Calculated properties

formula; symmetry; functional; compression modulus [GPa]; experiment
MgAl2GeO6; R3; DFT (r2SCAN); 228; -
Ca3Fe2Si3O12; Ia-3d; r2SCAN+U+rVV10; 160; bulk modulus = 157 GPa (andradite, garnet, single crystal, 298 K, adiabatic, 96 mol% andradite)
Sc4Mg3CdSb4Te4; P4/mmm; r2SCAN+rVV10; 62; -
calcite-type CrBO3; -; DFT (r2SCAN); 215; -
Dy2ZnGa2O7; Pnnm; DFT (r2SCAN); 169; -
L12-ordered CoPt3; -; DFT (r2SCAN); 243; -
LuY2CuO6; P2/c; DFT (r2SCAN); 160; -
α-ZrSi; Pnma; DFT (PBEsol); 152; -
K2Cu2PtS4; C2/m; DFT (r2SCAN); 54; -
CsBaHf4Sb4N2; P4/mmm; DFT (r2SCAN); 53; -
Ru9Rh6PdAu8; P31m; DFT (r2SCAN); 220; -
Y3Si4; Cmcm; r2SCAN+rVV10; 81; -
Sc5As3; Pnma; DFT (r2SCAN); 91; -
CsTh2TeSe2; P-3m1; DFT (r2SCAN); 48; -
HgMnTeO6; Pna21; DFT (r2SCAN); 162; -
Ba4GeTe2; I-42d; r2SCAN+rVV10; 29; -
CsRbZn8Sb2Te6O32; P-1; DFT (r2SCAN); 109; -
GeTa2O6; Cc; DFT (r2SCAN); 133; -
NaSr3SnSe3; I-43m; DFT (r2SCAN); 36; -
AcNbO4; P2/c; DFT (PBEsol); 136; -
In6MoO12; R-3; DFT (r2SCAN); 172; -
Bi2Ge3Se6; R3m; r2SCAN+rVV10; 32; -
Cs4SnF3; I-43m; DFT (r2SCAN); 19; -
CaTi5O11; Pnma; DFT (r2SCAN); 178; -
MnAs2O6; P-31m; r2SCAN+U; 153; -
Sc3TiAs4; Cmmm; DFT (r2SCAN); 100; -
Sr2IrSi; Amm2; r2SCAN+rVV10; 51; -
LiAgSiS3; P21/c; r2SCAN+rVV10; 42; -
Fe3AlSi5; Cmm2; DFT (r2SCAN); 186; -
BaSn3O4; P-62c; DFT (r2SCAN); 40; -
PbCuV2O8; C2/m; r2SCAN+U; 84; -
NiHf(BO3)2; P2/c; r2SCAN+U; 174; -